First-principles data

Task: estimate the rVV10 result for vanadium incorporated on the Nb sublattice (site 2 of 3) in Nb3S8W (Cm) (1 out of 9).
Answer: density of electronic states g(E) within roughly 0.4 eV on either side of the Fermi level 0.480 states/eV per atom, electron spin polarization in an energy window around EF -9.58 % and maximum atom-resolved spin moment 1.130 Bohr magnetons

Q: What does vdW-DF2 give for AgLa3N (Cmcm)?
A: The density of electronic states g(E) within roughly 0.4 eV on either side of the Fermi level is 0.958 states/eV per atom.

Q: What does r2SCAN+SOC give for Ga substituting for Zn (next to 1 Ni and 2 Zn) in La2NiZn3 (Pmm2) (1 in 12)?
A: The density of electronic states g(E) within roughly 0.4 eV on either side of the Fermi level is 0.804 states/eV per atom.

Q: What does r2SCAN+D3(BJ)-ATM give for D019 SnTi3?
A: The density of electronic states g(E) within roughly 0.4 eV on either side of the Fermi level is 1.097 states/eV per atom.

Q: What does HSE06 hybrid DFT give for B4Co2La2Rh3 (Fmmm)?
A: The density of electronic states g(E) within roughly 0.4 eV on either side of the Fermi level is 0.243 states/eV per atom.

Task: estimate the optB88-vdW result for Y substituting for Nb in 1T-NbSe2 (P-3m1) (1 in 9).
Answer: density of electronic states g(E) within roughly 0.4 eV on either side of the Fermi level 0.556 states/eV per atom

Task: estimate the GGA-PBEsol result for a neutral missing Nb atom (v(Nb)) in Ba4Nb3O12Sc (Im-3m) (cell size N_atoms = 40).
Answer: density of electronic states g(E) within roughly 0.4 eV on either side of the Fermi level 0.177 states/eV per atom

Task: estimate the r2SCAN+SOC result for RuSb3Zr5 (P63/mcm).
Answer: density of electronic states g(E) within roughly 0.4 eV on either side of the Fermi level 0.735 states/eV per atom